With HSE, we obtain for Pb₂SnZnS₄ [Pm] a shortest Pb nearest-neighbour distance of 2.674 Å and a longest Pb–neighbour distance in the first coordination sphere of 3.541 Å.
With HSE, we obtain for Pb₃STeSe [C2/m] a shortest Pb nearest-neighbour distance of 2.988 Å and a longest Pb–neighbour distance in the first coordination sphere of 3.206 Å.
With r²SCAN, we obtain for Cs2PbZn2S4 [C2/m] a shortest Pb nearest-neighbour distance of 2.951 Å and a longest Pb–neighbour distance in the first coordination sphere of 3.084 Å.
With HSE, we obtain for PbZrO3 [P21/m] a shortest Pb nearest-neighbour distance of 2.231 Å and a longest Pb–neighbour distance in the first coordination sphere of 2.328 Å.